When the NiTaO4(110) surface in P2/c, #13 is calculated with r2SCAN meta-GGA, the surface energy per unit area is 1.1 J m⁻².
We ran r2SCAN+rVV10 on the La3Mg7In4(20-1) surface in C2/m, #12 and found that its surface energy per unit area is 1.0 J m⁻².